DFT results

C₈H₂₀AuF₆N₄P (space group C2/m), pressurized to 1 GPa / r2SCAN+D3(BJ) (remark: doubtful) / hole mass (harmonic mean over directions) 3.217 m_e
ordered PbSe₀.₇₅Te₀.₂₅ (space group P4mm) / rev-vdW-DF2 / volume 30.7 Å³/atom